{"compound": "MgFeRhPt", "space_group": "F-43m", "method": "HISS", "calculated band gap [eV]": 0.00}
{"compound": "CoV (10-10)", "space_group": "P6_3/mmc, hexagonal", "system": "8.1 Å thick film", "method": "PBEsol", "calculated band gap [eV]": 0.00}
{"compound": "Mg3Rh2Zn4", "space_group": "C2/m, monoclinic", "method": "HSE06", "calculated band gap [eV]": 0.00}
{"compound": "TaNi3", "space_group": "P63/mmc", "method": "PBEsol+DMFT", "calculated band gap [eV]": 0.00}
{"compound": "ZnAg2SiS4", "space_group": "Fmm2", "method": "BLYP", "calculated band gap [eV]": 1.32, "observed": "ZnAg2SiS4 (monoclinic, Pc): band gap = 3.28 eV (direct)"}
{"compound": "YTi2Co2 (1 0 0)", "space_group": "I4/mmm, tetragonal", "system": "8.2 Å thick film", "method": "HSE06", "calculated band gap [eV]": 0.00}
{"compound": "NiAuSnSb (11-20)", "space_group": "P3m1, trigonal", "system": "10.3 Å thick film", "method": "HISS+SOC", "calculated band gap [eV]": 0.00}
{"compound": "Ti5NbIr6", "space_group": "Immm, orthorhombic", "method": "HSE06", "calculated band gap [eV]": 0.00}
{"compound": "CsBr2 (1 1 0)", "space_group": "I4/mmm, tetragonal", "system": "6.9 Å thick film", "method": "MS1", "calculated band gap [eV]": 2.80}
{"compound": "CaMgP2Te3Se3", "space_group": "P1, triclinic", "method": "SCAN", "calculated band gap [eV]": 1.80}
{"compound": "Cd4S3Se (0 1 0)", "space_group": "C2/m, monoclinic", "system": "9.6 Å thick film", "method": "PBEsol", "calculated band gap [eV]": 0.00}
{"compound": "TaNb3O8 (0 0 1)", "space_group": "Immm, orthorhombic", "system": "3.5 Å thick film", "method": "optPBE-vdW", "calculated band gap [eV]": 0.00}